Computed values

Q: What does r2SCAN+rVV10 give for Pmc21 AlGaN2(010) [wurtzite (10-10)] on P-3m1 Nd2O2Se(01-11)?
A: The W$_{sep}$ is 1.02 J m⁻², the shortest nearest-neighbour distance across the interface is 1.87 angstrom and the interfacial dipole is 0.34 eV.

Q: What does r2SCAN+rVV10 give for a ScAl$_{3}$ (111) [Pm$\bar{3}$m]/WSe$_{2}$ (0001) [P6$_{3}$/mmc] stack (remark: this method failed a lab check: work of separation)?
A: The W$_{sep}$ is 0.38 J m⁻².